SrOs2O6 (space group P-31m) | DFT (LDA) | lowest zone-center optical phonon frequency (negative if imaginary): 96.68 cm-1